DFT results

## amorphous indium gallium zinc oxide with an atomic ratio of In:Ga:Zn = 3:1:2, O atom (bonded to 2 Ga and 2 Zn; 3.14 Å from the defect) at an O vacancy holding two H (charge +2; as one H on metal and a hydroxyl; the missing O was bonded to 2 In and 1 Ga; nearest metals In at 2.1 Å, In at 2.4 Å, Ga at 2.4 Å, Ga at 3.2 Å and Zn at 3.5 Å)
HSE06 on r2SCAN geometries results
remark: such values missed their lab check; a learned potential made the glass
oxygen-17 quadrupolar coupling C_Q: -3.18 MHz

## amorphous indium gallium zinc oxide with an atomic ratio of In:Ga:Zn = 2:1:3, O atom (bonded to 1 In, 2 Ga and 1 Zn; 2.74 Å from the defect) at an O vacancy (charge +2; the missing O was bonded to 2 In and 1 Zn; nearest metals Zn at 2.1 Å, In at 2.2 Å, In at 2.3 Å, In at 3.3 Å and Zn at 3.5 Å)
LAK on r2SCAN geometries results
remark: such values missed their lab check; a learned potential made the glass
oxygen-17 quadrupolar coupling C_Q: 3.37 MHz

## low-density amorphous InGaZnO₄ (5.53 g/cm³), O atom (bonded to 1 In and 2 Ga; 3.11 Å from the defect) at an O vacancy holding one H (charge -1; as H on metal; the missing O was bonded to 1 In and 2 Ga; nearest metals Ga at 1.6 Å, In at 2.3 Å, Ga at 2.6 Å, Zn at 3.5 Å and Ga at 3.5 Å)
r2SCAN results
remark: such values missed their lab check; a learned potential made the glass; metals trap two of the electrons, and in HSE06 such forms are almost never as stable as charge +1; includes a lasting rearrangement of the glass
oxygen-17 quadrupolar coupling C_Q: 3.18 MHz
quadrupole asymmetry parameter η: 0.59

## amorphous indium gallium zinc oxide with an atomic ratio of In:Ga:Zn = 1:1:4, O atom (bonded to 1 Ga and 3 Zn; 3.53 Å from the defect) at interstitial H (charge -1; as a hydroxyl; nearest metals Zn at 2.3 Å, In at 2.6 Å, Ga at 2.7 Å, In at 2.8 Å and Ga at 2.8 Å)
LAK on r2SCAN geometries results
remark: such values missed their lab check; a learned potential made the glass; it may ionize in a larger cell; metals trap two of the electrons, and in HSE06 such forms are almost never as stable as charge +1
oxygen-17 quadrupolar coupling C_Q: 1.96 MHz

## amorphous indium-gallium oxide (2:1 In:Ga), O atom (bonded to 5 In at 2.23 to 2.39 Å), sample 2, generated by quenching, no defect introduced
r2SCAN results
remark: such values missed their lab check; a learned potential made the glass
oxygen-17 quadrupolar coupling C_Q: -2.27 MHz
quadrupole asymmetry parameter η: 0.61

## amorphous indium-zinc oxide (1:1 In:Zn), O atom (bonded to 3 In and 1 Zn; 3.94 Å from the defect) at an O vacancy (charge +2; the missing O was bonded to 1 In and 3 Zn; nearest metals Zn at 1.9 Å, In at 2.1 Å, Zn at 2.2 Å, Zn at 3.1 Å and Zn at 3.2 Å)
r2SCAN results
remark: such values missed their lab check; a learned potential made the glass
oxygen-17 quadrupolar coupling C_Q: -2.55 MHz
quadrupole asymmetry parameter η: 0.28

## amorphous In-Ga-Zn oxide (In:Ga:Zn = 1:3:2), O atom (bonded to 3 In and 1 Zn at 2.03 to 2.26 Å), defect-free, quenched sample 2
HSE06 on r2SCAN geometries results
remark: such values missed their lab check; a learned potential made the glass
oxygen-17 quadrupolar coupling C_Q: -2.12 MHz

## amorphous gallium-zinc oxide (5:1 Ga:Zn), O atom (bonded to 2 Ga and 1 Zn; 3.37 Å from the defect) at interstitial H (charge -1; as a hydroxyl; nearest metals Ga at 2.6 Å, Zn at 2.7 Å, Ga at 3.1 Å, Ga at 3.2 Å and Ga at 3.3 Å)
LAK on r2SCAN geometries results
remark: such values missed their lab check; a learned potential made the glass; metals trap two of the electrons, and in HSE06 such forms are almost never as stable as charge +1; includes a lasting rearrangement of the glass
oxygen-17 quadrupolar coupling C_Q: 4.93 MHz

## amorphous indium gallium zinc oxide with an atomic ratio of In:Ga:Zn = 1:1:2, O atom (bonded to 2 In and 1 Ga; 3.53 Å from the defect) at interstitial H (charge -1; as a hydroxyl; nearest metals In at 2.5 Å, In at 2.6 Å, In at 2.8 Å, Zn at 2.8 Å and Ga at 3.0 Å)
r2SCAN results
remark: such values missed their lab check; a learned potential made the glass; metals trap two of the electrons, and in HSE06 such forms are almost never as stable as charge +1; includes a lasting rearrangement of the glass
oxygen-17 quadrupolar coupling C_Q: 3.99 MHz
quadrupole asymmetry parameter η: 0.51

## amorphous indium-gallium oxide (1:1 In:Ga), O atom (bonded to 3 In and 1 Ga; 3.97 Å from the defect) at interstitial H (charge -1; as a hydroxyl; nearest metals Ga at 2.5 Å, In at 2.7 Å, Ga at 2.8 Å, In at 3.1 Å and Ga at 3.3 Å)
LAK on r2SCAN geometries results
remark: such values missed their lab check; a learned potential made the glass; it may ionize in a larger cell; metals trap two of the electrons, and in HSE06 such forms are almost never as stable as charge +1; includes a lasting rearrangement of the glass; the sign means little, as η is near 1
oxygen-17 quadrupolar coupling C_Q: -2.88 MHz

## amorphous indium-zinc oxide (1:5 In:Zn), O atom (bonded to 1 In and 3 Zn; 2.52 Å from the defect) at an O vacancy holding two H (charge 0; as two H on metals; the missing O was bonded to 3 In; nearest metals In at 2.0 Å, In at 2.3 Å, In at 2.8 Å, Zn at 3.5 Å and Zn at 3.6 Å)
LAK on r2SCAN geometries results
remark: such values missed their lab check; a learned potential made the glass
oxygen-17 quadrupolar coupling C_Q: -2.15 MHz

## amorphous indium gallium zinc oxide with an atomic ratio of In:Ga:Zn = 2:1:1, O atom (bonded to 3 In and 1 Zn at 2.12 to 2.37 Å), sample 5, generated by quenching, no defect introduced
HSE06 on r2SCAN geometries results
remark: such values missed their lab check; a learned potential made the glass
oxygen-17 quadrupolar coupling C_Q: -3.33 MHz

## amorphous indium gallium zinc oxide with an atomic ratio of In:Ga:Zn = 3:2:1, O atom (bonded to 2 In, 1 Ga and 1 Zn; 2.83 Å from the defect) at an O vacancy holding two H (charge +2; as one H on metal and a hydroxyl; the missing O was bonded to 2 In and 1 Zn; nearest metals In at 1.9 Å, Zn at 2.3 Å, In at 2.6 Å, Ga at 2.9 Å and Ga at 3.3 Å)
LAK on r2SCAN geometries results
remark: such values missed their lab check; a learned potential made the glass
oxygen-17 quadrupolar coupling C_Q: 2.07 MHz

## amorphous In-Zn oxide (In:Zn = 1:3), O atom (bonded to 1 In and 3 Zn; 3.28 Å from the defect) (the higher in coupling of 2 such) at an O vacancy holding one H (charge -1; as H on metal; the missing O was bonded to 4 Zn; nearest metals Zn at 1.3 Å, Zn at 1.7 Å, Zn at 1.7 Å, Zn at 2.8 Å and In at 3.3 Å)
HSE06 on r2SCAN geometries results
remark: such values missed their lab check; a learned potential made the glass; it may ionize in a larger cell; metals trap two of the electrons, and in HSE06 such forms are almost never as stable as charge +1; includes a lasting rearrangement of the glass
oxygen-17 quadrupolar coupling C_Q: -2.67 MHz

## amorphous indium gallium zinc oxide with an atomic ratio of In:Ga:Zn = 1:2:1, O atom (bonded to 1 In and 3 Ga at 1.85 to 2.61 Å), sample 1, generated by quenching, no defect introduced
r2SCAN with semicore states results
remark: such values missed their lab check; a learned potential made the glass
oxygen-17 quadrupolar coupling C_Q: 4.40 MHz

## amorphous In2O3, O atom (bonded to 3 In; 3.98 Å from the defect) at interstitial H (charge +1; as a hydroxyl; nearest metals In at 2.7 Å, In at 2.7 Å, In at 2.8 Å, In at 3.1 Å and In at 3.3 Å)
HSE06 on r2SCAN geometries results
remark: such values missed their lab check; a learned potential made the glass; includes a lasting rearrangement of the glass
oxygen-17 quadrupolar coupling C_Q: 4.83 MHz